AM05 predicts that ordered CaSi0.25Ge1.75 [R3m] has a density of states within about 0.4 eV of the Fermi level of 0.239 states/eV per atom.

DFT-PBEsol predicts that gallium incorporated on the germanium sublattice (GaGe) in ordered PtGe0.5Si0.5 [Pmn2_1] (12.5% Ga doping) has a density of states within about 0.4 eV of the Fermi level of 0.250 states/eV per atom.

r²SCAN+D3(BJ) predicts that rock-salt tin carbide (remark: doubtful) has a density of states within about 0.4 eV of the Fermi level of 0.305 states/eV per atom.

RPBE predicts that magnesium incorporated on the cadmium sublattice (MgCd) (12-fold site) in Cd13K [Fm-3c] (1/26 substitution) (remark: doubtful: the k-mesh, or the interpolation on it, may be too coarse) has a density of states within about 0.4 eV of the Fermi level of 0.220 states/eV per atom.

DFT-PBE gives a neutral indium-on-titanium antisite (InTi) in InTi2N3 [P-3m1] (supercell size: 24 atoms) a density of states within about 0.4 eV of the Fermi level of 0.277 states/eV per atom.

DFT-PBE gives silver incorporated on the copper sublattice (AgCu) in AlCuSiSe4 [C2] (1/6 substitution) (remark: doubtful) a density of states within about 0.4 eV of the Fermi level of 0.290 states/eV per atom.

DFT-PBE gives antimony incorporated on the germanium sublattice (SbGe) (next to 3 C) in Ge3C [R3m] (1/21 substitution) a density of states within about 0.4 eV of the Fermi level of 0.143 states/eV per atom.

DFT-PBE gives Au substituting for Pd (next to 5 Pd and 5 Ti) in Ti3Pd5 [P4/mmm] (1 in 20) a density of states within about 0.4 eV of the Fermi level of 0.794 states/eV per atom.

DFT-r2SCAN gives antimony incorporated on the tin sublattice (SbSn) (site 2 of 6) in Sn6Ge3Si5 [Cm] (8.33% Sb doping) a density of states within about 0.4 eV of the Fermi level of 0.140 states/eV per atom.

DFT (LDA) predicts that aluminum incorporated on the tin sublattice (AlSn) in alpha-tin monoxide [P4/nmm] (1/16 substitution) has a density of states within about 0.4 eV of the Fermi level of 0.088 states/eV per atom.

revTPSS gives AgFeO2 [R-3m] a density of states within about 0.4 eV of the Fermi level of 0.568 states/eV per atom, a spin polarisation near the Fermi level of -89.32 % and a largest spin moment on one atom of 1.005 μB.

DFT-PBEsol gives indium incorporated on the tin sublattice (InSn) in SnCoTh [P-62m] (1/9 substitution) a density of states within about 0.4 eV of the Fermi level of 0.524 states/eV per atom.